Calculated properties

bulk BP (F-43m) in which 1.56% of the boron sites are occupied by carbon (impurity density 6.7×10²⁰ cm⁻³) (neutral dopants in a periodic supercell, undoped r2SCAN lattice parameters, without SOC) was studied in HSE06 on r2SCAN geometries (remark: not checked against measurements; the mass is rough, as the band is strongly mixed), where its doped-to-undoped band velocity ratio at the Fermi surface, corrected for supercell band folding equals 1.02. Sc on Hf's site next to Y on Hf's site in monoclinic HfO2 [P21/c] (charge -1, spin 1/2, about C1 symmetry, nucleus: O with 1 Sc at 2.15 Å and 2 Hf at 2.17 to 2.22 Å, with the most spin) was studied in HSE06 (remark: this charge is never the stable one), where its N_p↑ − N_p↓ in the atom's PAW sphere equals 0.649 electrons. polar orthorhombic (Pca21) ZrO2 with Sc on 6.25% of the cation sites and Cl on 3.12% of the anion sites (stress-free, one quasi-random Zr30Sc2O62Cl2 cell) was studied in LDA (remark: not checked against measurements), where its Hill average of the bulk modulus, K_H equals 209 GPa and its isotropic aggregate shear modulus, (G_V + G_R)/2 equals 103 GPa. Ge on Si's site next to P on Si's site in β-Si3N4 [P63/m] (net spin 0 μB at charge +1 and 1 μB at charge 0) was studied in HSE06 (remark: one charge is never the lowest (negative U); such values missed their lab check), where its structural relaxation energy of the q = +1 state from the atomic positions of the q = 0 state equals 1.55 eV, its HR factor, q = +1, starting at the q = 0 geometry equals 32, its energy of the effective phonon mode at charge +1, 1D configuration coordinate for the +1/0 transition equals 44 meV, its structural relaxation energy of the q = 0 state from the atomic positions of the q = +1 state equals 1.03 eV, its HR factor, q = 0, starting at the q = +1 geometry equals 22 and its energy of the effective phonon mode at charge 0, 1D configuration coordinate for the +1/0 transition equals 41 meV. Within rev-vdW-DF2, the reaction 5 Ti(CH3)2Cp2(g) + 9 SiH2I2(g) → Ti5Si3(s) + 10 CpH(g) + 6 SiHI3(g) + 5 C2H4(g) + 6 H2(g) (remark: this method missed its lab check, putting depositions too far uphill) is found to have a reaction energy (electronic) of 7.60 eV, a reaction Gibbs energy at 200 °C with all gaseous species at partial pressures of 1 bar of -1.68 eV, a reaction Gibbs energy at 300 °C with all gaseous species at partial pressures of 1 bar of -3.46 eV and a reaction Gibbs energy at 400 °C with all gaseous species at partial pressures of 1 bar of -5.22 eV. an isolated slab of 6 cation layers cleaved from bulk rutile TiO2 (P42/mnm) along the (110) plane (dopants in the second cation layer: 2 Sm for Ti and 1 O vacancy in a bare 2×1 cell of 38 Å²) was studied in r2SCAN+rVV10 (remark: not checked against measurements; the k-mesh can miss a band edge; 4f levels left out), where its ionisation energy at the face closer to the dopants equals 7.98 eV, its ionization energy (IE) on the side opposite the dopants equals 7.70 eV, its electron affinity (EA) at the face closest to the dopants equals 5.56 eV, its electron affinity of the far surface equals 5.28 eV and its computed electronic band gap (counting any surface states) equals 2.4 eV. N replacing Se in rhombohedral bismuth triselenide (Wyckoff 6c, CN = 3 (Bi), d_avg = 2.85 Å) was studied in DD-RSH-CAM + a hydrogenic model with r2SCAN's band mass (remark: spin-orbit coupling matters here, and is left out; this method missed its lab check), where its charge-state transition level (-/0) referenced to the VBM equals 0.00 eV and its charge-state transition level (-/0) under the CBM equals 0.75 eV. Fe on Si's site in zinc-blende SiGe [F-43m] (an ordered alloy, charge 0, spin 2, about C3v symmetry, nucleus: Fe with 4 Ge at 2.42 to 2.47 Å, part of the defect and with the most spin) was studied in HSE06, where its spin density integrated over the atom's Voronoi cell equals 3.735 electrons, its site-projected net spin of s character (PAW sphere) equals 0.030 electrons, its N_p↑ − N_p↓ in the atom's PAW sphere equals 0.093 electrons and its atomic d spin population ρ_d (PAW sphere) equals 3.351 electrons.